DFT results

Mo2N (dimolybdenum nitride) (I4_1/amd, no. 141), aluminum-for-molybdenum substitution | PBEsol on r2SCAN geometries (remark: not checked against measurements; the host's order may not be its lowest; the perfect host can distort, which makes this less sure; may not be converged with the cell's size) | heat of solution of aluminum (references: bulk Al and bulk Mo) -0.45 eV